Calculated properties

formula, space group, theory, magnetization M [μB per atom]
rhombohedral AlMn3LiO8, R-3m, hybrid DFT (HSE06), 0.00
triclinic Pb2Mo2O15P4, P-1, r²SCAN+U, 0.00